## tetragonal Mn₂Fe₄AlIn₅ (space group I4/mmm, No. 139)
DFT (LDA) results
density of electronic states g(E) within roughly 0.4 eV on either side of the Fermi level: 1.116 states/eV per atom
spin polarization near the Fermi level: -47.94 %
largest single-site spin moment (m_max): 2.901 μ_B

## tetragonal Ti₆Mo₂Cu₃Ni (space group I4mm, No. 107)
r2SCAN+rVV10 results
density of electronic states g(E) within roughly 0.4 eV on either side of the Fermi level: 1.054 states/eV per atom

## Y2ScPt6Pd3 (space group C2/m), -0.75% biaxial strain in the (010) plane
hybrid DFT (HSE06) results
density of electronic states g(E) within roughly 0.4 eV on either side of the Fermi level: 0.494 states/eV per atom
energy difference ΔE with respect to the unstrained lattice: 1.963 meV atom⁻¹
average in-plane stress (tensile positive): -2.441 GPa

## tetragonal Sc₄BiSb₃Se₄ (space group I4mm, No. 107)
N12 results
density of electronic states g(E) within roughly 0.4 eV on either side of the Fermi level: 0.434 states/eV per atom
E_mix (ref. ScSbSe and ScBiSe, both P4/nmm): 2.748 meV atom⁻¹

## L12 CrPd3 (space group Pm-3m)
PBEsol+SOC results
density of electronic states g(E) within roughly 0.4 eV on either side of the Fermi level: 1.194 states/eV per atom
largest single-site spin moment (m_max): 3.065 μ_B
magnitude of the largest atomic orbital magnetic moment: 0.017 μ_B

## monoclinic MoMn₂Pt (space group C2/m, No. 12)
DFT (r2SCAN) results
remark: doubtful
density of electronic states g(E) within roughly 0.4 eV on either side of the Fermi level: 0.662 states/eV per atom
spin polarization near the Fermi level: -36.35 %
largest single-site spin moment (m_max): 2.843 μ_B

## tetragonal LiAu (lithium auride) (space group P4/nmm, No. 129), superlattice, 2/2 stacking
DFT (PBEsol) results
density of electronic states g(E) within roughly 0.4 eV on either side of the Fermi level: 0.207 states/eV per atom

## rhombohedral Bi₂RuAlO₆ (space group R3̄, No. 148)
DFT (r2SCAN) results
density of electronic states g(E) within roughly 0.4 eV on either side of the Fermi level: 0.309 states/eV per atom
spin polarization near the Fermi level: -91.52 %
highest Γ-point phonon frequency of the simulation cell: 693.6 cm^-1
largest single-site spin moment (m_max): 0.658 μ_B

## Mg2HfZr7Zn2 (space group I4mm), +3% uniaxial strain along [001]
DFT (r2SCAN) results
density of electronic states g(E) within roughly 0.4 eV on either side of the Fermi level: 0.826 states/eV per atom
energy difference ΔE with respect to the unstrained lattice: 2.086 meV atom⁻¹
uniaxial stress σ (positive in tension): 0.939 GPa

## orthorhombic FeRuIr₆ (space group Cmmm, No. 65)
mBEEF results
remark: not the ground state
density of electronic states g(E) within roughly 0.4 eV on either side of the Fermi level: 0.832 states/eV per atom
spin polarization near the Fermi level: 0.33 %
largest single-site spin moment (m_max): 3.144 μ_B

## orthorhombic Y₄HfZrP₆ (space group Cmmm, No. 65)
HISS+SOC results
density of electronic states g(E) within roughly 0.4 eV on either side of the Fermi level: 0.208 states/eV per atom
E_mix (ref. Y₂ZrP₃ and Y₂HfP₃, both I4/mmm): -0.333 meV atom⁻¹

## tetragonal Rh₃Pt₃Au₂Zn₄ (space group I4/mmm, No. 139), uniaxially strained by -1.6% along [001]
r2SCAN-L results
density of electronic states g(E) within roughly 0.4 eV on either side of the Fermi level: 0.672 states/eV per atom

## trigonal Zr₆CN₅ (space group P3̄1m, No. 162), keeping the Nb₆CN₅ lattice
hybrid DFT (HSE06) results
density of electronic states g(E) within roughly 0.4 eV on either side of the Fermi level: 0.221 states/eV per atom

## monoclinic Lu₂PdPtP₂ (space group Cm, No. 8)
hybrid DFT (HSE06) results
density of electronic states g(E) within roughly 0.4 eV on either side of the Fermi level: 0.284 states/eV per atom
E_mix (ref. LuPtP and LuPdP, both P6̄m2): 0.463 meV atom⁻¹

## Nb2Ni3RhAl6 (space group I4mm), at 20 GPa
hybrid DFT (HSE06) results
density of electronic states g(E) within roughly 0.4 eV on either side of the Fermi level: 0.325 states/eV per atom

## monoclinic Ga₄Al₂N₄SbP (space group Cm, No. 8), -1.5% (100) biaxial strain
DFT (LDA) results
density of electronic states g(E) within roughly 0.4 eV on either side of the Fermi level: 0.093 states/eV per atom

## orthorhombic Pd₆Pt₂Ag (space group Immm, No. 71)
DFT (r2SCAN) results
density of electronic states g(E) within roughly 0.4 eV on either side of the Fermi level: 1.422 states/eV per atom
highest Γ-point phonon frequency of the simulation cell: 190.1 cm^-1
E_mix (ref. Pt₈Ag and Pd₈Ag, both I4/mmm): -17.06 meV atom⁻¹

## monoclinic Ge₅C (space group P2₁, No. 4), uniaxially strained by +1.5% along [010]
DFT (r2SCAN) results
density of electronic states g(E) within roughly 0.4 eV on either side of the Fermi level: 0.234 states/eV per atom
uniaxial stress σ (positive in tension): 0.207 GPa

## monoclinic ZnPd₂Si₂ (space group C2/m, No. 12)
DFT (LDA) results
density of electronic states g(E) within roughly 0.4 eV on either side of the Fermi level: 0.309 states/eV per atom

## cubic spinel ZnV₂O₄
PBEsol+SOC results
remark: not the ground state
density of electronic states g(E) within roughly 0.4 eV on either side of the Fermi level: 0.652 states/eV per atom
largest single-site spin moment (m_max): 1.749 μ_B
magnitude of the largest atomic orbital magnetic moment: 0.038 μ_B
observed: ordered moment = 0.8 μB (for V)

## Ti3Fe2Pd (space group P4/mmm)
hybrid DFT (HSE06) results
density of electronic states g(E) within roughly 0.4 eV on either side of the Fermi level: 0.331 states/eV per atom

## tetragonal Mg₂HfZr₃In₆ (space group I4mm, No. 107), at p = 4.5 GPa
DFT (r2SCAN) results
density of electronic states g(E) within roughly 0.4 eV on either side of the Fermi level: 0.469 states/eV per atom

## tetragonal Ti₃MoCu₂ (space group P4/mmm, No. 123)
DFT (r2SCAN) results
density of electronic states g(E) within roughly 0.4 eV on either side of the Fermi level: 1.071 states/eV per atom

## Sr2IrPtGe6 (space group Amm2)
optB86b-vdW results
density of electronic states g(E) within roughly 0.4 eV on either side of the Fermi level: 0.327 states/eV per atom
E_mix (ref. SrIrGe₃ and SrPtGe₃, both I4mm): -5.472 meV atom⁻¹

## monoclinic In₂Ga₄AsP₃BiSb (space group C2, No. 5)
optB88-vdW results
density of electronic states g(E) within roughly 0.4 eV on either side of the Fermi level: 0.097 states/eV per atom

## triclinic Sr₂MgAlIn₂ (space group P1, No. 1)
hybrid DFT (HSE06) results
density of electronic states g(E) within roughly 0.4 eV on either side of the Fermi level: 0.354 states/eV per atom

## monoclinic Mg₃Pt₆CoNi₂ (space group C2/m, No. 12)
hybrid DFT (HSE06) results
density of electronic states g(E) within roughly 0.4 eV on either side of the Fermi level: 0.258 states/eV per atom
spin polarization near the Fermi level: -16.49 %
largest single-site spin moment (m_max): 2.605 μ_B

## monoclinic ZrTaSe₄ (space group C2/m, No. 12)
DFT (r2SCAN) results
density of electronic states g(E) within roughly 0.4 eV on either side of the Fermi level: 0.360 states/eV per atom

## tetragonal Hf₄ZrTiSn₂ (space group I4/mmm, No. 139)
GAM results
density of electronic states g(E) within roughly 0.4 eV on either side of the Fermi level: 1.189 states/eV per atom
E_mix (ref. Zr₅TiSn₂ and Hf₅TiSn₂, both I4/mmm): 3.642 meV atom⁻¹

## monoclinic La₂Al₂S (space group C2/m, No. 12)
DFT (PBEsol) results
density of electronic states g(E) within roughly 0.4 eV on either side of the Fermi level: 0.411 states/eV per atom
highest Γ-point phonon frequency of the simulation cell: 417.4 cm^-1

## CdI2-type hafnium ditelluride
DFT (LDA) results
density of electronic states g(E) within roughly 0.4 eV on either side of the Fermi level: 0.295 states/eV per atom

## monoclinic GaSbS₂ (space group P2/c, No. 13)
DFT (LDA) results
density of electronic states g(E) within roughly 0.4 eV on either side of the Fermi level: 0.131 states/eV per atom
highest Γ-point phonon frequency of the simulation cell: 353.0 cm^-1